First-principles data

With r2SCAN+rVV10, we obtain for the hexagonal Co(10-10)/CrB₄(101) interface a work of separation of 4.06 J/m², a shortest distance across of 1.98 Å and a contact potential of -0.433 eV.
Calculations on the cubic CdSe(100)/hexagonal CdS(10-10) interface with r2SCAN+rVV10 yield a work of separation of 0.481 J/m², a shortest distance across of 2.55 Å and an interface dipole of -0.361 eV.
With r2SCAN+rVV10, we obtain for the PbSe(111)/MgAl₂Se₄(0001) interface a work of separation of 0.170 J/m², a shortest distance across of 3.48 Å and an interface dipole of 0.202 eV.
With r2SCAN+rVV10, we obtain for the hexagonal La(0001)/LaH₂(110) interface a work of separation of 1.34 J/m², a shortest distance across of 2.41 Å and a contact potential of 1.69 eV.